Simulation summary

According to r2SCAN+U, Nd<sub>2</sub>CoMnO<sub>6</sub> (space group P2<sub>1</sub>/m) has a volumetric mass density of 7.12 g cm⁻³, a ΔE vs. competing phases of 26 meV per atom and an electronic DOS g(E<sub>F</sub>) of 0.10 per eV per atom.